DFT results

GGA-PBE predicts that tetragonal TiAl₂ (I4₁/amd, tetragonal) has a formation energy from the elements of -0.44 eV atom⁻¹.